Simulation summary

According to PBEsol, Co4Si5 (I4/mmm) has a density of states within about 0.2 eV of the Fermi level of 0.437 states/eV per atom.